Compound; Space group; Theory; Spontaneous polarization [μC cm⁻²]
LiNbO3-type ZnTiO3; R3c; r2SCAN, at 0 K, by one route; 95.7
Bi2MnTiO6; P21; r2SCAN+U, at 0 K, by one route; 98.5